Simulation summary

We ran DFT-HSE06 on the Ag<sub>Ir</sub> defect in Zr<sub>3</sub>IrRhAuZn<sub>3</sub> (space group P3) (1 in 6) and found that its DOS within ~0.4 eV of E<sub>F</sub> is 0.518 states/eV per atom.
We ran DFT-HSE06 on a (010) slab of HfPdSb (space group Pnma) (4.4 Å film) and found that its DOS within ~0.2 eV of E<sub>F</sub> is 0.554 states/eV per atom.
When ordered MoReS<sub>2.5</sub>Te<sub>1.5</sub> (space group Pm) is calculated with rVV10, the DOS within ~0.4 eV of E<sub>F</sub> is 0.448 states/eV per atom.
We ran HSE06+D3(BJ) on a neutral Ga-on-Se antisite (site 6 of 6) in In7GaTe2Se6 (space group P3m1) (48-atom cell) (remark: doubtful: a hybrid seldom loses a moment, so this one has probably kept a false state from its start) and found that its computed maximum gap around the Fermi energy is 0.857 eV, its computed occupied-unoccupied gap is 0.000 eV, its total magnetic moment per cell is 0.000 μ_B and its largest on-site spin moment is 0.000 μ_B.
When SrHg<sub>2</sub>In<sub>2</sub> (space group I4/mmm) is calculated with SCAN+rVV10, the DOS within ~0.2 eV of E<sub>F</sub> is 0.349 states/eV per atom.
We ran PET-OMat-S (machine-learned potential) on ordered In<sub>0.2</sub>Al<sub>0.8</sub>P<sub>0.4</sub>As<sub>0.6</sub> (space group Cm) and found that its atomic volume is 23.4 A^3/atom.
When a neutral O interstitial in Hf2Se3Te (space group Pm) (24-atom cell) is calculated with r2SCAN+D3(BJ), the maximum change in position of a host atom is 0.934 Å.
When a (110) slab of FeRh<sub>5</sub>Ga<sub>4</sub> (space group P4/mmm) (4.2 Å film) is calculated with r2SCAN+rVV10, the net magnetization is 0.48 μB/atom.
When the Te<sub>As</sub> defect (site 2 of 2) in In<sub>6</sub>PAs<sub>2</sub>Sb<sub>3</sub> (space group P3m1) (1 in 6) is calculated with DFT-PBEsol (remark: doubtful), the ΔE<sub>sub</sub> is 0.07 eV.
When Mg2Au4CuSn (space group R-3m) is calculated with DFT-PBEsol, the atomic volume is 17.2 A^3/atom.
When the V<sub>Ba</sub> (q = 0) defect in Ba<sub>2</sub>YbTaO<sub>6</sub> (space group I4/mmm) (30-atom cell) is calculated with SOGGA (remark: 4f levels left out; 4f moments left out), the total magnetic moment per cell is 1.99 μ_B and the largest on-site spin moment is 0.138 μ_B.
We ran DFT-PBEsol on the Pd<sub>Ni</sub> defect in Ir<sub>2</sub>NiCu<sub>2</sub>Al<sub>3</sub> (space group Cmm2) (1 in 4) and found that its ΔE<sub>sub</sub> is -0.22 eV.
When a (100) slab of ordered Rb<sub>0.5</sub>K<sub>0.5</sub>BiO<sub>2</sub> (space group C2) (16.3 Å film) is calculated with DFT (LDA) (remark: doubtful: it includes the strain energy of another functional's geometry), the surface energy per unit area is 0.50 J/m².
We ran DFT-HSE06 on a (001) slab of diyttrium carbide (Y<sub>2</sub>C) (space group Fd-3m) (5.1 Å film) (remark: doubtful) and found that its computed smallest direct gap is 0.254 eV.
When a (100) slab of MgH<sub>2</sub>OCl<sub>2</sub> (space group Pnma) (13.2 Å film) is calculated with DFT-r2SCAN, the surface energy per unit area is 0.27 J/m².
We ran MACE-MPA-0 (machine-learned potential) on Zr<sub>3</sub>Co<sub>2</sub>PtAl<sub>3</sub> (space group P-62m) and found that its lowest optical-branch frequency at the BZ center (negative for an imaginary mode) is 92.89 1/cm.
We ran SOGGA11 on ordered Y<sub>2</sub>Fe<sub>2</sub>In<sub>0.5</sub>Ga<sub>0.5</sub> (space group C2/m) and found that its heat of formation is -0.33 eV per atom.
When a (010) slab of InSn<sub>5</sub> (space group Cmmm) (21.6 Å film) is calculated with DFT (LDA), the electron work function is 4.40 eV.
When orthorhombic KTi2F7 (space group Cmmm) is calculated with DFT-PBEsol, the DOS within ~0.4 eV of E<sub>F</sub> is 0.368 states/eV per atom, the spin polarisation of the electronic states near the Fermi level is 97.51 % and the largest on-site spin moment is 0.774 μ_B.
When a (001) film of Fe4Zn3 (about 10 Å thick ({100} on the underlying cubic axes), with Hg for the outermost Zn) is calculated with PBEsol+SOC, the net magnetization is 1.29 μB/atom.
We ran DFT-HSE06 on the (010) surface of Cd2HgSeTe2 (space group Cm) (9.0 Å film) and found that its computed smallest direct gap is 1.822 eV.
When a (11-20) slab of ordered Hf<sub>0.5</sub>Zr<sub>0.5</sub>B<sub>2</sub> (space group P6/mmm) (7.9 Å film) is calculated with MACE-MPA-0 (machine-learned potential), the surface energy per unit area is 3.03 J/m².
We ran AM05 on the Ti<sub>Zr</sub> defect (site 3 of 3) in HfZr<sub>5</sub>P<sub>6</sub> (space group C2/m) (1 in 15) (remark: doubtful: it includes the strain energy of another functional's geometry) and found that its ΔE<sub>sub</sub> is 0.70 eV.
We ran DFT (LDA) on a film with its surfaces parallel to the (001) planes of Ni<sub>2</sub>Al<sub>5</sub> (about 10 Å thick, with Ti for the outermost Al) and found that its DOS within ~0.2 eV of E<sub>F</sub> is 0.609 states/eV per atom.
When a (11-20) slab of MgTi<sub>5</sub> (space group P-6m2) (5.8 Å film) is calculated with PET-OMat-S (machine-learned potential), the surface energy per unit area is 1.56 J/m².
We ran SCAN+rVV10 on a (100) slab of ZrPd<sub>2</sub>Au (space group I4/mmm) (4.0 Å film) and found that its electron work function is 4.74 eV.
We ran BEEF-vdW on a (101) slab of Ta<sub>2</sub>VMo<sub>3</sub> (space group P4/mmm) (9.0 Å film) (remark: doubtful: it includes the strain energy of another functional's geometry) and found that its surface energy per unit area is 3.14 J/m².
When the (110) surface of alpha-PbO2-type SnO2 (space group Pbcn) (11.0 Å film) is calculated with MACE-MPA-0 (machine-learned potential), the surface energy per unit area is 1.27 J/m².
We ran r2SCAN+rVV10 on a (10-10) slab of β-HCoO<sub>2</sub> (6.6 Å film) and found that its electron work function is 5.13 eV.
We ran DFT-PBEsol on WCr (space group Pm-3m) and found that its DOS within ~0.4 eV of E<sub>F</sub> is 0.559 states/eV per atom.
When the In<sub>Sn</sub> defect in TiSn<sub>2</sub>PtS<sub>8</sub> (space group P-3m1) (1 in 6) is calculated with MACE-MPA-0+D3(BJ) (machine-learned potential), the ΔE<sub>sub</sub> is 0.27 eV.
When a (100) slab of MnBiS<sub>2</sub>Br (space group C2/m) (6.2 Å film) is calculated with DFT (LDA) (remark: not the ground state; doubtful: it includes the strain energy of another functional's geometry), the surface energy per unit area is 0.61 J/m².